Simulation summary

GaN, vacancy-arsenic pair (VGa–AsN), charge -2, spin 1/2, about Cs symmetry, nucleus: Ga with 4 N at 1.94 to 1.95 Å, 5.41 Å from the atom with the most spin, mean of 2 alike | r2SCAN on HSE06 geometries | e²qQ/h for ⁶⁹Ga 3.00 MHz | Voronoi spin population of the atom 0.003 electrons
reaction cyclo[CH(Si)CHCHCHCH]* → (Cp)* + Si* on Si-terminated NiSi2(111) | harmonic transition-state theory on RPBE//rev-vdW-DF2 | lg(k$_{fwd}$/s⁻¹) at 200 °C 6.8 | lg(k$_{fwd}$/s⁻¹) at 300 °C 8.2 | lg(k$_{fwd}$/s⁻¹) at 400 °C 9.1 | log₁₀(k_−1/s⁻¹), reverse step, per site with θ = 1 for each reacting adsorbate, T = 300 °C 3.7
baddeleyite-type HfO$_2$, interstitial copper atom (Cu$_{i}$), charge 0, spin 1/2, about C1 symmetry, nucleus: Hf with 7 O at 2.04 to 2.29 Å, 4.29 Å from the atom with the most spin | PBEsol on HSE06 geometries (remark: this charge is never the stable one) | Voronoi spin population of the atom 0.024 electrons
ZnGaInO$_4$ (P2/m, #10), tin-lithium pair (SnIn–LiZn), Ga and Zn ordered in rows, charge 0, on the In site with 6 O at 2.17 to 2.23 Å, atom: Li with 5 O at 1.96 to 2.42 Å, part of the defect | HSE06 ΔSCF on r2SCAN geometries (remark: such values missed their lab check, which had only other elements) | Li 1s binding energy minus that of lithium substituting for zinc in charge state -1 0.35 eV
amorphous phase of In-Ga-Zn-O with 1:1:2 cation stoichiometry, Zn atom (bonded to 4 O at 1.89 to 2.01 Å), defect-free, melt-quenched sample 3 | LAK on r2SCAN geometries (remark: such values missed their lab check; a learned potential made the glass) | C_Q (e²qQ/h) of ⁶⁷Zn 18.5 MHz
amorphous In-Ga-Zn oxide (In:Ga:Zn = 1:2:1), Ga atom (bonded to 4 O; 2.49 Å from the defect) at interstitial H (charge -1; as H on metal; nearest metals Zn at 1.7 Å, Ga at 1.9 Å, Ga at 2.5 Å, Ga at 2.8 Å and Zn at 3.1 Å) | r2SCAN (remark: not checked against measurements; a learned potential made the glass; usually not the lowest form at this charge; includes a lasting rearrangement of the glass; without the cell's charged background, about 0.2 eV higher per unit of positive charge; with the core hole its sign may differ) | initial-state Ga 1s core-level shift (CLS) from the mean Ga binding energy in the defect-free film 0.14 eV | defect-induced initial-state shift in the Ga 1s binding energy of the same atom -0.04 eV
amorphous Al$_2$O$_3$ with 7.2×10¹⁴ OH/cm², reaction O-H* + MoO2Cl2 → O-MoO2Cl* + HCl at a full inhibitor layer of hexanethiol (bound by HexSH + OH* → C6H13S* + H2O; 4.5 per nm²), 1.11 nm² slab cell, gas phase at 10 Pa | transition-state theory on ωB97M-V//r2SCAN+rVV10 (remark: not checked against measurements; one patch of a glass that a learned potential made; the slab has a lower form; with estimated vibrations) | log10 of the net turnover frequency in s⁻¹ at 250 °C, neglecting competing reactions -11.4 | log10 of the net turnover frequency in s⁻¹ at 400 °C, neglecting competing reactions -8.9 | log10 of the net turnover frequency in s⁻¹ at 550 °C, neglecting competing reactions -7.3
clean AlN(10-10), band of the N-H stretch of NH bonded to Al and N (one mode per cell) at the reacting site after the step N2H4(g) → N2H3* + H* (at two bonded surface atoms (bare Al and bare N)), computational cell 1.2 nm² in area | rev-vdW-DF2 (remark: not checked against measurements; the product may have lower forms) | absolute IR intensity A per cell (E-field perpendicular to the surface) 0.1 km/mol
chlorine-doped phosphorene, chlorine on the phosphorus site, free-standing monolayer | HSE06 (remark: depends on the cell's size; not checked against measurements) | formation energy when neutral (from Cl2 gas and black P) 0.55 eV | formation energy when neutral (with P from the monolayer itself and the rest from the elements) 0.56 eV
Si$_{0.5}$Ge$_{0.5}$(100)-(2×1) with one F per dimer atom, etch step F2(g) → F (on a further Ge) + F (on its neighbour Si and the site's own Ge), with the surface's Si-Ge (the named bond) parted (the first reaction of F2 near the Ge-Si back bond of (*Si)2(*SiF)GeF), at a site where one Si atom starts bonded to Si at 2.35, Ge at 2.39, Ge at 2.40, Ge at 2.40 Å, 1.22 nm² cell | r2SCAN+rVV10 (remark: one random arrangement of the alloy) | change in zero-point energy from the adsorbed state to the transition state -0.02 eV | zero-point energy correction to the transition-state energy, relative to the separated reactants 0.00 eV | zero-point correction to the adsorption energy before reaction 0.02 eV | ΔZPE of reaction (separated reactants → product) 0.04 eV
H$_3$O⁺-promoted acid hydrolysis of the B–O bond of the BF$_2$–OSi(OH)$_3$ cluster in water (model of borosilicate glass), 3 additional explicit water molecules, 1 M etchant, associative mechanism | ωB97M-V/SMD//B3LYP-D4 (remark: this method missed its lab check; the change with temperature is unreliable; rough, as its top isn't a saddle; a lower path may exist; probably too high, as the hydronium must stay beside the bond) | Gibbs free energy barrier at 80 °C (largest rise from the reactants or any preceding minimum) 56.4 kJ/mol | lg(k/s⁻¹) per bond from Eyring theory at 80 °C and c(etchant) = 1 mol/L 4.5 | Gibbs free energy barrier at 160 °C (largest rise from the reactants or any preceding minimum) 72.1 kJ/mol | lg(k/s⁻¹) per bond from Eyring theory at 160 °C and c(etchant) = 1 mol/L 4.3
gas-phase dissociation Et2S2⁻ → CH3CH2SSCH2⁻ + CH3, parent molecule: diethyl disulfide | ωB97M-V//ωB97X-D3(BJ) (remark: not checked against measurements) | fragmentation energy at 0 K 2.24 eV
α-quartz SiO$_2$, fluorine-fluorine pair (F$_{i}$–F$_{O}$), charge -1, spin 1/2, about C1 symmetry, nucleus: F with 1 Si at 1.74 Å, part of the defect, 2.19 Å from the atom with the most spin | DD-PBE0 on HSE06 geometries (remark: this charge is never the stable one) | ¹⁹F isotropic hfc constant 562 MHz | ¹⁹F axial hyperfine parameter (A∥ − a$_{iso}$)/2 164 MHz | Voronoi spin population of the atom 0.099 electrons
CaNiN (P42/mmc), r2SCAN structure | HSE06 + Boltzmann transport with a constant mean free path (remark: not checked against measurements) | orbital magnetoresistance with the field perpendicular to the current (three-axis average, field × mean free path = 100 T nm) 0.76 % | orbital magnetoresistance with the field perpendicular to the current (three-axis average, field × mean free path = 1000 T nm) 27 % | orbital LMR at B × MFP = 100 T nm (mean of three axes) 0.55 % | orbital LMR at B × MFP = 1000 T nm (mean of three axes) 6.1 %
amorphous Si3N4 with 4.3 NH2 and 4.3 NH per nm², carrying the product of Ru(dmbd)(CO)3 → Ru(dmbd)(CO)2* + CO, reaction Ru(dmbd)(CO)2* + H2 → Ru(dmbd)(CO)2(H2) (which leaves the surface), 1.16 nm² cell, gas at 10 Pa | transition-state theory on rev-vdW-DF2//r2SCAN+rVV10 (remark: not checked against measurements; its edge-sharing tetrahedra may be unusually reactive; one patch of a glass that a learned potential made; the slab has a lower form) | log10 of the net turnover frequency in s⁻¹ at 150 °C, neglecting competing reactions -7.4 | log10 of the net turnover frequency in s⁻¹ at 250 °C, neglecting competing reactions -5.0 | log10 of the net turnover frequency in s⁻¹ at 350 °C, neglecting competing reactions -3.4 | log10 of the net turnover frequency in s⁻¹ at 450 °C, neglecting competing reactions -2.2
Cu$_2$YSi$_2$ (I4/mmm, #139) | RPBE + Boltzmann transport (remark: the same calculation in r2SCAN missed its lab check) | a-axis phonon-limited resistivity at 373 K 14.0 μΩ·cm | phonon-limited electrical resistivity along c at 373 K 13.9 μΩ·cm | directionally averaged electron-phonon resistivity at 373 K 13.9 μΩ·cm
Si(100)(2×1)-F, one F atop each dimer atom, etch step (*Si)GeF3 + HF(g) → *SiH + GeF4(g) (HF breaking the last Ge-Si back bond; once the site has reacted with 2 F2; Ge in place of the reacting Si atom), periodic surface cell, 1.18 nm² in area | rev-vdW-DF2//r2SCAN+rVV10 (remark: r2SCAN+rVV10 missed its lab check on barriers) | E$_a$ from the adsorbed state 2.01 eV | saddle-point energy relative to the separated reactants 1.69 eV | E$_a$,rev (from the adsorbed products) 1.94 eV | overall barrier including desorption (largest rise from any state to a later one) 2.01 eV
4H-SiC (P6$_3$mc, #186), rhenium dopant on a silicon site (ReSi), site 2b, first coordination shell 4 × C, average site–C distance 1.89 Å | HSE06 (remark: a charge may not be stable) | highest stable defect charge state 2 e
a free-standing (112) film of 8 cation layers cut from tetragonal (P42/nmc) Hf0.5Zr0.5O2, indexed on a 3.6 × 3.6 × 5.2 Å cell, Hf and Zr in alternate planes, at -3% biaxial strain, bare | r2SCAN on r2SCAN+rVV10 geometries (remark: not checked against measurements) | total energy of the uncleaved crystal at matching strain relative to that of undeformed monoclinic bulk (space group P21/c) 184.4 meV per cation
trigonal YOF, phosphorus dopant on a fluorine site (PF), each chemical potential set to the energy per atom of the pure element | rev-vdW-DF2 with HSE06 band edges (remark: not checked against measurements) | formation energy (E$_F$ = E$_g$/2) 9.66 eV | most stable charge state with the Fermi level at midgap 2 e
the aqueous cleavage of the Sc-O bond of Sc(OH)F(H2O)-OSc(OH)2(H2O) (a cluster model of Sc2O3) by H3PO4, 3 further explicit waters, etchant at 1 mol/L, a path on which the metal first binds the new group | PBE0-D3(BJ)/SMD//B3LYP-D4 (remark: this method missed its lab check; includes the metal's uptake of water; the metal may hold too few waters; forms with a further bridge, which can be much lower, were left out) | Gibbs free energy of association of the separated reactants into the reactant complex at 25 °C -91.8 kJ/mol | ΔG$_{TS1}$ relative to the sum of the isolated reactants (Sc–O bond making, T = 25 °C) -84.3 kJ/mol | relative Gibbs energy of intermediate 1 (bond intact, new group other than H2O on the metal center, 25 °C, separated reactants = 0) -121.8 kJ/mol | G(INT2) − G(separated reactants) at 25 °C (bond intact, new non-aqua ligand on the metal) -98.3 kJ/mol | Gibbs free energy change from the separated reactants to the product complex at 25 °C -101.8 kJ/mol
bare Pt(111) surface, HfCl4 adsorbed on a full inhibitor layer of aniline (bound by aniline → aniline*; 1.8 per nm²), 1.67 nm² of surface per supercell | transition-state theory on r2SCAN+rVV10 (remark: not checked against measurements; it binds more strongly between the inhibitors; rates may be too high at low temperature; with estimated vibrations) | Arrhenius desorption activation energy of the intact molecule at 250 °C 1.20 eV | log10 of the desorption prefactor of the molecularly adsorbed species in s⁻¹ at 250 °C 16.2 | common logarithm of k$_{des}$ in s⁻¹ for the molecularly adsorbed species leaving intact at 150 °C 1.9 | common logarithm of k$_{des}$ in s⁻¹ for the molecularly adsorbed species leaving intact at 250 °C 4.6 | common logarithm of k$_{des}$ in s⁻¹ for the molecularly adsorbed species leaving intact at 350 °C 6.5
CpH adsorbed on Ru/Si-terminated CsCl-type RuSi(110) | optB88-vdW//rev-vdW-DF2 (remark: the same calculation in rev-vdW-DF2 missed its lab check on binding energies) | free energy of adsorption with harmonic vibrational contributions at 200 °C and 10 Pa 0.12 eV | free energy of adsorption with harmonic vibrational contributions at 300 °C and 10 Pa 0.41 eV | free energy of adsorption with harmonic vibrational contributions at 400 °C and 10 Pa 0.68 eV
interstitial N at the (103)[010] symmetric tilt grain boundary in C11b WSi2, one solute atom per 1.00 nm² | r2SCAN (remark: not checked against measurements) | E$_{seg}$,min (bulk interstitial reference in WSi$_2$, negative = bound) -1.51 eV